Q: What does r²SCAN+D3(BJ) give for Li₃AgGe₂O₆ in No. 4 (remark: doubtful: the cell and its end members may not have kept one structure)?
A: The mixing energy relative to Ag₂GeO₃ and Li₂GeO₃ in the P212121 structure is 11.70 meV per atom.